When TlAuI6 [C2/m, monoclinic] is calculated with hybrid DFT (HSE06), the calculated band gap is 2.0 eV.